Calculated properties

r2SCAN meta-GGA gives orthorhombic Yb₂Pd₃Ge₅ [Ibam, No. 72] a heat of formation of -0.66 eV per atom.

r2SCAN meta-GGA predicts that tetragonal Ta₂WH₂ [I4/mmm, No. 139] has a heat of formation of -0.14 eV per atom.

r2SCAN+D4 predicts that PtI2 [P21/c] has a total magnetic moment per atom of 0.00 μ_B/atom.

r2SCAN meta-GGA gives tetragonal RhHgCd [I4/mmm, No. 139] a heat of formation of -0.02 eV per atom.

PBEsol, from the optical spectrum predicts that orthorhombic CaMoO₃ [Pnma, No. 62] (wavelength: 633, thickness: 10) has a plasma frequency of the conduction electrons of 3.99 eV.

a learned potential, harmonic, on a structure that the potential relaxed and DFT didn't predicts that hexagonal KYPd₂P₂ [P6₃/mmc, No. 194] has a minimum optical mode frequency at Γ from a machine-learning force field (MLFF, imaginary modes negative) of 29 cm-1, a maximum phonon frequency at Γ from a machine-learned interatomic potential (no NAC) of 328 cm-1, a lowest vibrational wavenumber among modes that double the unit cell (machine-learned force field, negative when imaginary) of 19 cm-1, a largest imaginary phonon frequency from a machine-learning potential (given as negative, 0 if none) of 0 cm-1, a highest phonon frequency from a machine-learned interatomic potential of 343 cm-1 and a MLIP-predicted mean phonon wavenumber of 165 cm-1.

r2SCAN meta-GGA gives Rh3Te2 [Cmcm] a density of 10.39 g/cm³, a cohesive energy per atom of 4.45 eV per atom and a D(EF) of 0.62 per eV per atom.

HSE06 hybrid DFT predicts that CaSiHF7 [Cm] has a calculated band gap of 9.73 eV.

HSE06 hybrid DFT predicts that tetragonal YBi₂O₄I [P4/mmm, No. 123] has a calculated band gap of 2.29 eV.

DFT-LDA gives SrCo2P2 [I4/mmm] a density of 5.78 g/cm³ and a D(EF) of 0.90 per eV per atom.

r2SCAN+rVV10, from the optical spectrum predicts that trigonal Zr₂CBi₂ [P-3m1, No. 164] has a plasma frequency of the conduction electrons of 5.50 eV.

r2SCAN meta-GGA gives cubic Li₄ScF₇ [F-43m, No. 216] a lattice thermal conductivity along the most conductive direction at room temperature (BTE, r2SCAN) of 9.20 W/mK, a phonon mean-free-path at a normalised accumulated thermal conductivity of 0.5 at room temperature (Peierls–Boltzmann equation, r²SCAN) of 27.1 nm, an isotopically pure average lattice thermal conductivity at room temperature (r2SCAN, BTE) of 9.22 W/mK and a τ_4ph⁻¹/τ_tot⁻¹ for heat-carrying modes (r2SCAN-BTE, T = 300 K) of 15 %.

r2SCAN meta-GGA predicts that NiH [Fm-3m] has a ρph(300 K) along the best-conducting direction (r2SCAN) of 5.06 uOhm cm, a r2SCAN electrical resistivity anisotropy ratio (max/min) of 1, a ρph(77 K) from Ziman's formula with r2SCAN of 0.35 uOhm cm, a phonon-limited temperature coefficient of resistivity α (r2SCAN, 300 K) of 0.57 % per K, a τ_Drude(300 K) of 28.4 fs and a Drude plasma frequency calculated with r2SCAN of 5.84 eV.

HSE06 hybrid DFT gives thallium fluoride-I a calculated direct gap Eg^dir of 3.88 eV.

In the lab, PdBr2 (P21/c) shows a formation enthalpy of -104 kJ/mol. rev-vdW-DF2 gives monoclinic PdBr₂ (palladium(II) bromide) [P2₁/c, No. 14] a heat of formation of -0.32 eV per atom.

DFT (PBEsol) predicts that tetragonal CaHo₃Ni₄B₁₆ [I-4m2, No. 119] has a shear elastic modulus of 142 GPa and a Young's modulus E of 343 GPa.